formula & case & theory & remark & net charge on Ge from ground-state IAO population analysis [e] \\
\hline
Ge(001)–GeO2 interface & Ge atom (bonded to 1 O at 1.77 Å and 2 Ge at 2.49 Å; 0.0 Å from the defect's centre; 0.8 Å into the Ge from the interface) at a Ge dangling bond (backed by two Ge and one O) (charge 0; spin moment 1 μB; 0.8 Å into the Ge from the interface) in a stack & HSE06 & one small model of the interface & 0.56 \\